At the RPBE//r²SCAN+rVV10 level, the reaction Ga-O-H* + Sn(NMe2)4 → Ga-O-Sn(NMe2)3* + HNMe2 (next cycle's ligand exchange; following O-H* + GaMe3 → O-GaMe2* + CH4 and then O-GaMe2* + H2O → O-GaMe(OH)* + CH4 and then O-GaMe(OH)* + H2O → O-Ga(OH)2* + CH4; the grafted Ga is bonded to one O and one OH of the surface) on α-cristobalite SiO<sub>2</sub>(101) at a hydroxyl coverage of 4.9 nm⁻² (one OH per silanol Si) (periodic cell with a 1.63 nm² cross section) (remark: r2SCAN+rVV10 missed its lab check on barriers; a barrierless path may exist; a lower path may exist; the starting surface has a lower form) shows an activation barrier (from the adsorbed state) of 0.43 eV, a transition-state energy (relative to the separated reactants) of 0.12 eV, a reverse barrier (from the adsorbed products) of 0.87 eV and an overall barrier (largest rise from any state to a later one, desorption included) of 0.43 eV.